Simulation summary

formula	system	functional	remark	result
anatase (O₂Ti)	H interstitial (Hᵢ), in the lowest form on its migration path	HSE	a rival form or path lies close; not checked against measurements	lowest principal value of the defect elastic dipole, q = +1, Fermi energy at the valence-band maximum (expansion positive) 2.4 eV; elastic dipole P_mid (intermediate eigenvalue, positive for outward expansion of the crystal), charge +1, E_F = VBM 3.7 eV; largest principal value of the elastic dipole tensor in charge state +1 with the Fermi level at the VBM (positive for lattice expansion) 4.9 eV
SiH2(NHtBu)2 adsorbed on bare monoclinic HfO2(-111)	coverage 0.76 per nm², reacted: split into SiC4H12N (on Hf and O) and C4H10N (on Hf), 1 Si-N bond opened	r2SCAN+rVV10	not checked against measurements; other products may be lower	energy of reactive adsorption from the gas phase, negative for exothermic adsorption -2.69 eV
a-SiO₂ with 1.4 free OH/nm²	ligand transfer O* + SO2Cl2 → O-SO2Cl* + Cl*, which hands Cl to a top Si atom (originally bonded to 4 O), 1.45 nm² cell	r2SCAN+rVV10	one patch of a glass that a learned potential made; the site is in a strained three-membered ring; the surface is metastable, as it has a lower form	equilibrium length of the newly formed Cl-Si bond in the optimized product structure 2.07 Å; equilibrium length of the newly formed S-O bond in the optimized product structure 1.58 Å
amorphous InGaZnO4 with 6.9 OH per nm²	reaction O-H* + HfCl4 → O-HfCl3* + HCl (first ligand exchange), 1.16 nm² cell	rev-vdW-DF2//r2SCAN+rVV10	not checked against measurements; a more strongly bound state lies off this path; one patch of a glass that a learned potential made	E_ads before reaction (negative = bound) -2.27 eV
gas-phase reaction TiCl4(NH2Me) → TiCl4 + MeNH2	-	a collision-limit estimate on CCSD(T)//PBE0-D3(BJ)	not checked against measurements	log10 of the upper limit to the high-pressure-limit rate constant (s⁻¹) at 200 °C 8.9; log10 of the upper limit to the high-pressure-limit rate constant (s⁻¹) at 300 °C 10.4; log10 of the upper limit to the high-pressure-limit rate constant (s⁻¹) at 400 °C 11.5
gas-phase reaction [Li(OtBu)]2 → 2 Li(OtBu)	-	ωB97M(2)//PBE0-D3(BJ)	not checked against measurements	enthalpy of dissociation at 298 K 235.8 kJ/mol
SiOF + F⁻ channel of DEA to gaseous SiOF₂	-	B2GP-PLYP-D3(BJ)//ωB97X-D3(BJ)	not checked against measurements	thermodynamic threshold energy at 0 K 2.77 eV
H-passivated GaN(0001), except at the reaction site	reaction GaCl3(g) + NH2* → NH(GaCl2)* + HCl(g) (exchange with a surface group; the two bonds swap partners) at a surface Ga atom, H on three top atoms in four, a neighbouring Ga bears H, 1.05 nm² cell	rev-vdW-DF2//r2SCAN+rVV10	not checked against measurements; the surface rearranged as it relaxed	E_ads before reaction (negative = bound) -2.16 eV; E(separated products) − E(separated reactants) -0.21 eV; reaction energy from separated reactants to adsorbed products, before desorption -0.55 eV; desorption energy of the volatile product 0.34 eV